crystal & symmetry & case & method & remark & ΔE$_B$(Zr 3d) relative to Zr_La (q = +1) [eV] & Zr 3d initial-state CLS vs. Zr_La (q = +1) [eV] & final-state component of the Zr 3d CLS (vs. Zr_La with q = +1) [eV] \\
\hline
hexagonal lanthanum oxide & P$\bar{3}$m1, no. 164 & $\mathrm{Zr_{La}}$-$\mathrm{O_{i}}$ associate, charge +1, on the O site with 6 La at 2.73 Å, atom: Zr with 6 O at 2.08 to 2.27 Å, part of the defect & r²SCAN ΔSCF & such values missed their lab check, which had only other elements & -0.04 & -0.08 & 0.04 \\